DFT results

According to r²SCAN, Sr2RuAlO6 in Fm-3m (+1.5% biaxial strain in the (001) plane) (remark: not the ground state) has a magnetic moment per atom of 0.30 μB per atom.